Calculated properties

According to r2SCAN, Co6 Ni1 Pd1 (C2/m, monoclinic) has a maximum ρλ over the transport axes of 9.13 ×10⁻¹⁶ Ω m² and a transport spin polarization of 59 %.
According to r2SCAN, HfCu (P4mm) has a maximum ρλ over the transport axes of 33.5 ×10⁻¹⁶ Ω m².
At the r2SCAN level, Hf2Si (P-62m) shows a maximum ρλ over the transport axes of 59.8 ×10⁻¹⁶ Ω m².
According to r2SCAN+rVV10, BaSrSn2Sb (Imm2) has a maximum ρλ over the transport axes of 44.1 ×10⁻¹⁶ Ω m².
At the r2SCAN level, Fe2 Hf1 Ta1 (P4/mmm, tetragonal) shows a maximum ρλ over the transport axes of 13.3 ×10⁻¹⁶ Ω m².
According to r2SCAN, Mo2 Ni1 Pd6 (Fmmm, orthorhombic) has a maximum ρλ over the transport axes of 16.3 ×10⁻¹⁶ Ω m² and a transport spin polarization of 17 %.
At the r2SCAN level, Sc3 Y1 Zn2 (Pmc21, orthorhombic) shows a maximum ρλ over the transport axes of 57.9 ×10⁻¹⁶ Ω m².
At the r2SCAN level, Au6 Sn3 Sr2 (P-62m, hexagonal) shows a maximum ρλ over the transport axes of 31.5 ×10⁻¹⁶ Ω m².